DFT-LDA predicts that H2NbO6Ta (R32) has a harmonic mean of the directional hole effective masses of 0.738 mₑ.
DFT (PBEsol) gives double perovskite AgCs2F6In (Fm-3m) (-1.5% [001] uniaxial strain) a calculated minimum direct band gap of 1.820 eV.
GW (G0W0 from PBE) predicts that ClHgI (P-4m2) (+4.5% shear deformation between [100] and [001]) has a calculated E_gap of 1.49 eV.
rev-vdW-DF2 gives GeO2Zn (P4/nmm) (remark: doubtful) a harmonic mean of the directional hole effective masses of 0.930 mₑ.
In the lab, Fe2Ti (P63/mmc) shows a = 4.76, c = 7.831 Å (MgZn2 type (C14), X-ray diffraction). DFT (PBEsol) predicts that C14 Laves phase Fe2Ti has a lattice parameter a of 4.635 Å, a cell parameter along the c axis of 7.627 Å, a crystal density of 7.470 g/cm3, a mean NN distance of 2.425 Å, a shortest Ti nearest-neighbour distance of 2.713 Å and a longest Ti bond length in the first coordination shell of 2.854 Å.
Experiment gives unstrained GaN (P63mc) a band gap of 3.39 eV (300 K). GW (G0W0 from PBE) predicts that gallium mononitride (GaN) (+1% [1-100] uniaxial strain) has a calculated minimum direct band gap of 2.468 eV.
rigid-ion Morse (force field) gives MgZnAl4O8 (F-43m) (-3% uniaxial strain along [001], other dimensions held) a strain energy per atom of 7.599 meV atom⁻¹ and an axial stress under uniaxial loading (tensile positive) of -8.778 GPa.
GW (G0W0 from PBE) predicts that half-Heusler TiPtSn (F-43m) (+1.5% biaxial strain in the (001) plane) has a calculated E_gap of 0.94 eV.
DFT (PBE) predicts that Pb5S4Se2Sn (C2/m) (under uniaxial strain of +3% in the [010] direction, other dimensions fixed) has a strain energy per atom of 6.294 meV atom⁻¹ and an axial stress under uniaxial loading (tensile positive) of 2.408 GPa.
GW (G0W0 from PBE) gives Al2GaP3 (P3m1) (lattice fixed to that of GaAl2As3) a calculated minimum direct band gap of 2.131 eV.
PET-OMat-S (machine-learned potential) gives Co2Ni (Cm) (+1% [001] uniaxial strain) an average volume per atom of 10.8 Å^3/atom.
DFT (PBE) gives KCu2NbSe4 (Ama2) a longest Nb bond length in the first coordination shell of 2.473 Å.
r2SCAN meta-GGA predicts that HfMo2Si8Ti (Pm) has an average volume per atom of 14.7 Å^3/atom.
DFT (PBE) predicts that CaO24Sr7Zr8 (Pm-3m) (remark: doubtful) has a harmonic mean of the directional hole effective masses of 1.291 mₑ.
HSE06@PBE gives a sheet of Hf2S3Se (+3% uniaxial strain in its plane, at right angles to a shortest lattice vector) a calculated minimum direct band gap of 1.908 eV.
rev-vdW-DF2 predicts that CrSeTe (P3m1) has a DOS within ~0.2 eV of EF of 0.525 states/eV per atom, an average band velocity magnitude at EF of 4.316 10⁵ m/s, a spin polarization near the Fermi level of 55.57 % and a highest spin moment of any atom of 2.581 μ_B.
MACE-MPA-0 (machine-learned potential) predicts that CaO6PbZr2 (I-42m) has an average volume per atom of 14.1 Å^3/atom.
DFT (PBE) gives Nb2MnSi6 (C222) (+1% biaxial strain in the (001) plane) a lattice parameter a of 4.678 Å, a b of 8.301 Å, a cell parameter along the c axis of 6.506 Å, a crystal density of 5.380 g/cm3, a mean NN distance of 2.522 Å and a shortest Nb nearest-neighbour distance of 2.560 Å.
PET-OMat-S+D3(BJ) (machine-learned potential) gives W3MoSe8 (Pmm2) an average volume per atom of 19.9 Å^3/atom.
PET-OMAD-S (machine-learned potential) gives GaNbTe2 (P-3m1) a bulk modulus B of 42 GPa.
r2SCAN meta-GGA predicts that ScInGa2O6 (P-3m1) has a calculated E_gap of 2.48 eV.
HSE06@PBE predicts that O6PbSr2Zr (I4/m) has a calculated minimum direct band gap of 4.008 eV.
DFT (PBE) predicts that Al3Co2Ni (P-3m1) has a magnetization M of 0.19 Bohr magnetons per atom.
DFT (PBEsol) gives PbS2Sn (R-3m) an E_form of -0.50 eV per atom.